DFT results

We ran r²SCAN on an O vacancy close to the interface of polar 4H-SiC surfaces with nitrided SiO₂ (5.6 Å into the amorphous SiO2 from interface 1, the Si face, (0001), of 4H-SiC against nitrided SiO2, total charge +1, reaction: Si-H-Si → Si-Si + H on a nearby anion) (remark: one path at one site in one model; not checked against measurements) and found that its forward activation energy is 2.56 eV, its reverse barrier is 1.97 eV and its total-energy change from initial to final state is 0.59 eV.
We ran RPBE//rev-vdW-DF2 on SiF3 adsorbed on Ir(100) (remark: the same calculation in rev-vdW-DF2 missed its lab check) and found that its formation energy w.r.t. HF(g) + SiH₄(g) + H₂(g) is -4.32 eV.